{"compound": "tetragonal LuNiSi", "space_group": "I41md", "method": "PBEsol", "remark": "without LO-TO splitting", "highest phonon wavenumber at q = 0 (without LO–TO splitting) [cm^-1]": 412}
{"compound": "CsKZn2P2", "space_group": "P-3m1", "method": "PET-OMat-S (machine-learned potential)", "remark": "without LO-TO splitting", "highest phonon wavenumber at q = 0 (without LO–TO splitting) [cm^-1]": 297}
{"compound": "tetragonal SrPbZn2Cl8", "space_group": "I-4", "method": "PET-OMat-S (machine-learned potential)", "remark": "without LO-TO splitting", "highest phonon wavenumber at q = 0 (without LO–TO splitting) [cm^-1]": 268}
{"compound": "cubic PdAu4Ag", "space_group": "F-43m", "method": "EAM (force field)", "remark": "without LO-TO splitting", "highest phonon wavenumber at q = 0 (without LO–TO splitting) [cm^-1]": 205}
{"compound": "tetragonal HfZr2Pt4Sb4", "space_group": "I-42m", "method": "PET-OMAD-S (machine-learned potential)", "remark": "without LO-TO splitting", "highest phonon wavenumber at q = 0 (without LO–TO splitting) [cm^-1]": 220}
{"compound": "tetragonal Co2AuSn", "space_group": "P4/mmm", "system": "under biaxial strain of -1% in the (100) plane", "method": "PBEsol", "remark": "without LO-TO splitting", "highest phonon wavenumber at q = 0 (without LO–TO splitting) [cm^-1]": 245}
{"compound": "monoclinic AgKIn2O2", "space_group": "Cm", "method": "MACE-MPA-0 (machine-learned potential)", "remark": "without LO-TO splitting", "highest phonon wavenumber at q = 0 (without LO–TO splitting) [cm^-1]": 389}
{"compound": "SrScIr2Ga2", "space_group": "P-3m1", "method": "HSEsol", "remark": "without LO-TO splitting", "highest phonon wavenumber at q = 0 (without LO–TO splitting) [cm^-1]": 276}